DFT results

Sc at the Σ3 (111)[1-10] STGB in bcc Mo, substituting for Mo, 5.82 solute atoms per nm² / r²SCAN / shortest Sc-Mo distance: 2.87 Å / Bader charge of the Sc solute: 1.46 e / expansion normal to the boundary, relative to the clean one: 0.24 Å